First-principles data

## Li3AgNp2S6 (C2/m, monoclinic)
r2SCAN results
average Li Bader charge: 0.91 e
average Ag Bader charge: 0.46 e
average Np Bader charge: 2.02 e
average S Bader charge: -1.20 e

## C2H4N2O2 (P21/c, monoclinic)
r2SCAN+rVV10 results
N 2p electron count per atom (filled states): 2.9
barycentre of the filled part of the N 2p band referenced to the valence band edge E_v: -6.53 eV

## Nb5Ga (Cmmm)
r2SCAN results
average Nb Bader charge: 0.17 e
average Ga Bader charge: -0.85 e

## LiNbO3-type PbZnO3
r2SCAN with spin–orbit coupling results
r2SCAN band gap with spin-orbit coupling: 0.22 eV